Simulation summary

Compound  Space group  Functional  Remark  Volume [Å³ per atom]
BeHfSi  P63/mmc  PET-MAD-S 1.6 (machine-learned potential)  -  13.9
Si5C3Ge2  R3m  CHGNet 0.3.0 (machine-learned potential)  doubtful: it relaxed to a cell whose proportions differ from the given one's by over 8%  13.6